Calculated properties

A neutral missing phosphorus atom in LaPdGeP in P4/nmm, No. 129 (supercell of 32 atoms) was studied in r2SCAN+rVV10, where its DOS within ~0.4 eV of EF equals 0.478 states/eV per atom.

Within r2SCAN+SOC, Pt substituting for Cu in AgCu2Ga2 in P4/mbm (1 in 12) is found to have a DOS within ~0.4 eV of EF of 0.204 states/eV per atom.

Bromine incorporated on the tellurium sublattice (site 2 of 2) in Sc4GeTe3 in Cmmm, No. 65 (1 out of 12) was studied in LDA, where its DOS within ~0.4 eV of EF equals 0.542 states/eV per atom.

Within TM, NbW2Mo in F-43m is found to have a DOS within ~0.4 eV of EF of 0.476 states/eV per atom.

Within HSE06, a neutral missing gold atom (12-fold site) in Sc6Au5Ga in C2/m, No. 12 (supercell of 36 atoms) is found to have a DOS within ~0.4 eV of EF of 0.495 states/eV per atom.

Within LDA, a neutral palladium-on-scandium antisite in MgScPdNi in F-43m, No. 216 (supercell of 32 atoms) is found to have a DOS within ~0.4 eV of EF of 0.581 states/eV per atom.

Y2Hf3Zn2 in R3m was studied in rev-vdW-DF2, where its DOS within ~0.4 eV of EF equals 0.730 states/eV per atom.

Within LDA, LaMo6Se8 in R-3 is found to have a DOS within ~0.4 eV of EF of 0.343 states/eV per atom.

Niobium incorporated on the zirconium sublattice in YZr2Zn9 in C2/m, No. 12 (1 out of 6) was studied in BLYP, where its DOS within ~0.4 eV of EF equals 0.662 states/eV per atom.

Mercury incorporated on the silver sublattice (site 4 of 6) in AuAg3In2 in P3m1, No. 156 (1 out of 24) was studied in HSE06, where its DOS within ~0.4 eV of EF equals 0.289 states/eV per atom.

Within GAM, a neutral Ti vacancy (site 3 of 3) in ZrTi3NbN5 in R3m (40-atom cell) (remark: doubtful: the cells may differ in a second way, such as a distortion that only some of them made, so their differences needn't come from the stated change) is found to have a DOS within ~0.4 eV of EF of 0.391 states/eV per atom.

Nickel incorporated on the cobalt sublattice in CaCoGa4 in P21/m, No. 11 (1 out of 4) was studied in WC, where its DOS within ~0.4 eV of EF equals 0.459 states/eV per atom.

Within HSE06, aluminum incorporated on the nickel sublattice (12-fold site) in Ti5Ni7 in P-3m1, No. 164 (1 out of 21) is found to have a DOS within ~0.4 eV of EF of 0.747 states/eV per atom.

Sulfur incorporated on the selenium sublattice in ordered InTe0.5Se0.5 in R-3m, No. 166 (1 out of 7) was studied in optB88-vdW, where its DOS within ~0.4 eV of EF equals 0.480 states/eV per atom.

A neutral ruthenium-on-zinc antisite (site 3 of 4) in Ru2CuZn9 in P4/mmm, No. 123 (supercell of 48 atoms) was studied in r2SCAN+SOC, where its DOS within ~0.4 eV of EF equals 0.476 states/eV per atom.

Within HSE06, Ce substituting for Ta (3-fold site) in TaN in P-62m (1 in 18) is found to have a DOS within ~0.4 eV of EF of 0.076 states/eV per atom.